DFT results

Formula; Symmetry; Case; Theory; Remark; Result
pristine Ru(0001); -; band of the C-H stretch of CH bonded to two C and Ru (4 modes per cell) at the reacting site before the step C5H5* + H* → CpH (earlier: CpH dissociates at a bond to H), lateral cell size 1.0 nm²; rev-vdW-DF2; not checked against measurements; IR intensity per cell with the field normal to the surface 0.1 km/mol
the gas-phase protolysis MoCp2Cl2 + CH3OH → Mo(CH3O)CpCl2 + CpH; -; -; ωB97X-D3(BJ); -; "r_Mo–O (new bond in product 1) 1.86 Å; first-product Mayer bond order for the newly created Mo–O bond 1.02; net atomic charge of Mo in the first product by Hirshfeld partitioning 0.61 e; new H–C bond length in the second product 1.11 Å; Mayer bond order between the newly bonded H and C atoms in the second product 0.92"
reaction Pt(CH3)2(cod)* + O* → Pt(CH2)(CH3)(cod)* + OH* on Pt(111); -; cod: 1,5-cyclooctadiene; r2SCAN+rVV10//rev-vdW-DF2; "this method puts whole depositions too far uphill; an adsorbate's ring lies on the surface, and has nearly left its metal"; ΔEr (each adsorbed species calculated separately) -0.21 eV
4H-SiC; P63mc; Ni on Si's site, 4H polytype, hexagonal (h) Si site, charge -2, 2 unpaired electrons, no free-carrier scattering, averaged over directions; PBEsol (partly with r2SCAN force constants) + T-matrix and Boltzmann transport; "the same calculation in r2SCAN missed its lab check on dopants that give free carriers; the defect's scattering is probably a little low; leaves out scattering by the defect's spin or reorientation; from a small supercell, whose images affect the defect strongly; the force constants are rough; sensitive to a small gap between the defect's levels"; "number density of defects degrading the 300 K lattice thermal conductivity by 10% 5.3e+17 cm^-3; number density of defects degrading the 300 K lattice thermal conductivity by 50% 1.1e+19 cm^-3"
Ge(100)-(2×1), with one H on each dimer atom; -; "O atom (in HO3; bonded to O, and to Ge of the surface) of reacted O3 (turned into HO3 (with H from the slab, on Ge)), coverage 0.78 per nm²"; HSE06 ΔSCF on r2SCAN+rVV10 geometries; "not checked against measurements; other products may be lower; less sure, as electrons probably drifted into a level that the hole pulls down"; O 1s core-level shift (CLS) from O bonded to O in the free O₃ molecule -5.20 eV
charge-compensated La/Sc co-doped polar orthorhombic ZrO₂ (Pca2_1) with La on 6.25% and Sc on 6.25% of cation sites and vacancies on 3.12% of O sites; -; zero external stress, random alloy modelled by one Zr₂₈La₂Sc₂O₆₂ SQS; DFT-PBEsol; "not checked against measurements; a more distorted form of the stress-free polar phase is lower"; "cell parameter a 5.270 Å; b 5.076 Å; lattice constant c 5.127 Å"
Ir(C2H4)Cp adsorbed on Ir(100); -; -; rev-vdW-DF2; "this method missed its lab check; an adsorbate's ring lies on the surface, and has nearly left its metal"; formation energy referenced to solid Ir and gas-phase CH₄ and H₂ 4.85 eV
C2H4 adsorbed on hydroxylated bixbyite Y2O3(111), with 3.1 bridging OH per nm²; -; coverage 0.52 per nm², intact; ωB97M-V//r2SCAN+rVV10; not checked against measurements; adsorption energy, defined as E(adsorbate/surface) − E(surface) − E(free adsorbate) -0.50 eV
bare m-ZrO₂(001) surface; -; ordered monolayer of the carboxylic acid C5H10O2 (R-COOH → RCOO* + H*, R = butyl, H* on a surface anion); optB88-vdW on rev-vdW-DF2 geometries; "this kind of calculation missed its lab check; at one density or more, includes a rearrangement of the surface"; packing density with the lower energy per molecule (2.48 vs. 3.73) 2.48 molecules/nm²
shorted capacitor of polar (Pca21) ZrO2 (001) on Ti-ended TiN(111) and under Mo(110); -; 8 cation planes thick, rock-salt TiN and bcc Mo strained to fit the film, abrupt single-domain model, polarization counted from cubic fluorite, polarized toward the top interface; r2SCAN+rVV10; the same calculation in HSE06 missed its lab check; "electron barrier height for polarization directed away from the interface 0.88 eV; φBn at the interface where P points from the film into the electrode 1.51 eV; hole SBH at the interface on the tail side of the polarization vector 3.54 eV; hole barrier Φh at the interface with positive bound polarization charge 2.91 eV"
near-surface outward diffusion of atomic H in the Si-terminated ZrSi₂(021) slab; -; b > a > c, H at 1.6 atoms nm⁻², initial state the most stable site ≤ 2.58 Å deep, final state the most stable surface site; RPBE on rescaled rev-vdW-DF2 geometries; not checked against measurements; overall ΔE‡ (no ZPE correction) 0.02 eV
O vacancy with added H near the amorphous La₂O₃/amorphous SiO₂ interface; -; 1.6 Å from interface 1 on the amorphous SiO₂ side; DFT-r2SCAN; "one site in one model; a metastable level in HSE06; the same calculation in HSE06 missed its lab check"; 0/-1 CTL referenced to the VBM of amorphous La₂O₃ 2.19 eV
α-quartz germanium oxide; -; defect pair of a Si substitutional on Ge and a Si substitutional on Ge, q = 0, point group C1; HSE06 at r2SCAN's lattice; -; "mean Si–O bond length over 4 bonds for the other of the two Si atoms in the defect 1.621 Å; interatomic distance d_Si–O averaged over 4 O atoms adjacent to one member of the defect's Si pair 1.621 Å"
wurtzite BeO; P63mc; B on Be's site, net spin 0 μB at charge -1 and 1 μB at charge -2; DFT-HSE06; "it has rearranged away from the named sites; one charge is never the lowest (negative U)"; "mass-weighted structural difference ΔQ = (Σ mi ΔR_i²)^½ between charge states -1 and -2 3.93 amu^½ Å; largest single-atom relaxation between charge states -1 and -2 0.60 Å"
a W vacancy near the interface of amorphous HfO2 on monolayer WSe2; -; 3.2 Å into the monolayer WSe2 from interface 2, at a site bonded to 6 Se; HISS; "one site in one model; the carrier is trapped on other atoms nearby; the same calculation in HSE06 missed its lab check"; (0/-1) charge transition level above the VBM of monolayer WSe₂ 0.21 eV
Si dangling bond (backed by two O and one Si) with added S near the interface of SiO2 on Si(001) (model 2); -; 0.9 Å from interface 1 on the amorphous SiO₂ side; HISS; "one site in one model; a nearby site is lower; a lower state of another sort isn't counted; the site was built around H, so may be tight; a lower structure may be missing; the passivant also bonds to other atoms; includes a wider rearrangement of the stack; not checked against measurements"; binding energy of S relative to a free S atom (positive if bound), charge state -1 before and after binding 4.90 eV
surface reaction HCOOH* → HCO* + OH* on Rh(111) precovered with 1.9 (EtCp)/nm²; -; simulation cell of 1.57 nm² in the surface plane; rev-vdW-DF2; "this method missed its lab check on clean surfaces' barriers; any barrier to entering the layer is left out"; transition-state energy referenced to the vapor-phase reactant -0.25 eV
Zn2SnO4; P4122; interstitial Au; DFT-HSE06; "the guest may have taken a host atom's site; this charge state isn't settled"; "nearest-neighbour Au–O distance, charge state +5 1.97 Å; nearest-neighbour Au–O distance, charge state +4 1.99 Å; nearest-neighbour Au–O distance, charge state +3 1.99 Å"
Hf diffusion along the coincidence interface of Rh(111) with Al-terminated α-Al2O3(0001); -; matched at 3:1 surface cells, rotated by 30°, Al2O3 strained by -2.2% and -2.2%; DFT-r2SCAN; "this method missed its lab check; an idealized interface; the cell's two interfaces act on each other across the thin layer"; E_seg relative to the most stable bulk Rh site (negative = bound) -1.15 eV
isolated slab with 6 metal-atom layers built from bulk antipolar Pbca ZrO₂ in the (001) orientation; -; indexing cell: 10.1 × 5.3 × 5.1 Å, surfaces: bare, defects per 53 Å² cell: 2 Al_Zr and 1 V_O, dopant position: outermost cation layer; r2SCAN+rVV10; not checked against measurements; "E_sol (α-Al2O3 and m-ZrO₂ references) 0.231 eV per Al; doping-induced shift of the dopant-side vacuum level relative to the far-side vacuum level -0.02 eV"
reaction Ni(acac)2* → Ni(acac)* + acac* on Ni/Si-terminated NiSi(111) precovered with 2.6 N(CH3)2 per nm²; -; 1.54 nm² cell, acac: acetylacetonate; harmonic transition-state theory on r2SCAN+rVV10//rev-vdW-DF2; "the same calculation in rev-vdW-DF2 missed its lab check on clean surfaces' barriers; the layer rearranges into a higher form than its reference, and a lower one may exist; a lower path may have been missed; any barrier to entering the layer is left out; may be too fast, as any rise to the separated fragments isn't counted; DFT didn't follow the whole path"; log10 of the unblocked reaction probability per gas-surface encounter at 300 °C (no blocking by the layer) 0.0
cubic SrTiO₃ (Pm-3m) doped with W on 12.5% of the Ti sites (2.1×10²¹ cm⁻³); -; periodic charge-neutral doping, pristine r2SCAN lattice constants, SOC not included; LAK on r2SCAN geometries; not checked against measurements; "avg. energy of the W d level in the CB (vs. VBM) 3.28 eV; E_bottom(W d level in CB) − EV 2.89 eV; highest energy of the W d manifold in the CB relative to the VB edge 3.70 eV; occupancy of the W d level in the conduction band 23 %; fraction of the conduction-band W d level localized on W 39 %"
Cl/α-cristobalite SiO₂(101) at a coverage of 4.9 nm⁻²; -; "etch step (*O)SiCl3 + HCl(g) → *OH + SiCl4(g) (HCl breaking the last Si-O back bond; once the site has reacted with 2 HCl), periodic slab with a lateral area of 1.63 nm²"; HSE06-D3(BJ)//r2SCAN+rVV10; r2SCAN+rVV10 missed its lab check on barriers; "activation barrier relative to the adsorbed reactants 1.47 eV; ΔE‡ measured from the separated reactants 1.24 eV; Ea,rev (from adsorbed products) 1.20 eV; max(E_later − E_earlier) over all pairs of states on the reaction pathway, desorption included 1.47 eV"
single H substituting for one O in amorphous Sn–Zn oxide of composition Sn:Zn = 1:1; -; mean value over the sites; DFT-HSE06; "a learned potential made the glass; not checked against measurements; the RPA puts such levels lower in energy; some of its traps are shallow in r2SCAN, and may ionise in a larger cell"; "trap depth Ec − Et (+/−) -0.53 eV; Ec − E(+1/-1), both charge states taken after any downhill hop -0.78 eV"
hexagonal gallium(III) nitride; -; defect pair of a Ge substitutional on Ga and a vacant Ga site, total magnetic moment 1 μB for q = -1 and 0 μB for q = -2; HISS; "from an extrapolated curve; such barriers missed their lab check, and real ones can be far lower"; classical barrier for hole capture at charge state -2 (configuration-coordinate diagram) 1.06 eV
Si(100)-2×1 with each dimer capped by one NH₂ and one H and all NH₂ aligned along one side of the row; -; etch step (*Si)2(*SiH)Si(NH2) + HCl(g) → (*Si)2(*SiH)SiCl + NH3(g) (HCl replacing NH2), periodic slab with a lateral area of 1.18 nm²; rev-vdW-DF2//r2SCAN+rVV10; "r2SCAN+rVV10 missed its lab check on barriers; a higher saddle may lie on the way; the saddle covers only a later part of the step; the saddle covers only part of the step"; Ea,rev (from adsorbed products) 0.46 eV
gas-phase abstraction reaction of WO₂Cl₂ with GeH₃ to give WO₂Cl and GeH₃Cl; -; -; r2SCAN-D4//ωB97X-D3(BJ); "the same calculation in ωB97M-V missed its lab check on transition metals' reaction enthalpies; strong spin-orbit coupling is left out"; enthalpy change from reactants to products at 298 K 52.7 kJ/mol
2H-aluminium nitride; -; Na substitutional on Al, charge +2, spin 1, about C3v symmetry, nucleus: Al with 4 N at 1.86 to 1.92 Å, 1.92 Å from the atom with the most spin, mean of 3 alike; PBEsol on HSE06 geometries; "the ground state is unsure; may be spin-contaminated; the isotropic part lacks core polarization"; "a_iso(²⁷Al) -10.1 MHz; ²⁷Al anisotropic hyperfine constant b (A∥ = a + 2b) 0.39 MHz"
formation of [Ce(H₂PO₂)(H₂O)₇]²⁺ from [Ce(H₂O)₈]³⁺ and H₂PO₂⁻ in aqueous solution with release of H₂O; -; ligand, in any protonation state: hypophosphite; LC-ωPBE-D3(BJ)/SMD//B3LYP-D4 with no outer waters; "the same calculation in ωB97M-V/SMD missed its lab check; the method's mean absolute error on like measurements is 10.4 log units"; log10 of the association constant at 25 °C 7.2
vacancy-compensated Hf-doped Al₀.₇₅Sc₀.₂₅N in the layered hexagonal phase, kept flat, with 6.25% Hf and 2.08% vacancies per cation site; -; pinned to the wurtzite polymorph's (0001) surface mesh, biaxial in-plane strain of -2%, cation disorder from a single Al₃₂Sc₁₂Hf₃N₄₈ SQS; HSE06 on r2SCAN+rVV10 geometries; not checked against measurements; energy relative to the wurtzite film 316.3 meV per formula unit
β-Si₃N₄(10-10) termination carrying 4.5 NH₂ + 4.5 NH per nm²; -; "surface N atom (bonded to 3 H and Si; donating an H bond to Br, donating 2 H bonds to N; level with the adsorbate-free surface's top heavy atom) beside reacted HBr (split into Br (with no bond to the surface) and H (on N)), adsorbate coverage of 0.76 per nm²"; PBEsol ΔSCF on r2SCAN+rVV10 geometries; "its lab check passed, but had no case like this; other products may be lower"; "N 1s core-level binding energy (CLBE, from the surface's pre-adsorption vacuum level, aligned to one measured peak) 404.16 eV; binding energy offset of the nitrogen 1s photoemission peak from the substrate's own peak 2.69 eV"
one C guest atom on free-standing monolayer h-BN containing a four-atom pore (one N site and its three neighbours) with 6 rim O substituents; -; -; HSE06-D3(BJ) on r2SCAN+rVV10 geometries; "barely checked against measurements; the atom pulls one of the sheet's from its place"; "BE at the most stable site (vs. gas-phase atom, positive if bound) 3.70 eV; lowest-energy-site energy relative to adsorption on the pristine layer -2.70 eV"